Calculated properties

| crystal | space group | case | functional | result |
|---|---|---|---|---|
| zinc-blende gallium mononitride | F-43m | [110]–[001] shear strain: +1.2% | PBEsol | energy difference ΔE with respect to the unstrained lattice 0.772 meV/atom; stress in shear 1.810 GPa |
| Ba2ZrTiO6 | Fm-3m | +1.5% uniaxial strain along [111] | PBEsol | energy difference ΔE with respect to the unstrained lattice 2.347 meV/atom; uniaxial tensile stress (negative in compression) 3.698 GPa |
| HfTa2WO10 | P4mm | +1.8% shear strain between [110] and [001] | r2SCAN+SOC | energy difference ΔE with respect to the unstrained lattice 0.232 meV/atom; stress in shear 0.338 GPa |
| ZnMoN2 | P63/mmc | +1.5% biaxial strain parallel to (10-10) | PET-MAD-S 1.6+D3(BJ) (machine-learned potential) | energy difference ΔE with respect to the unstrained lattice 7.530 meV/atom; mean in-plane stress (negative in compression) 8.210 GPa |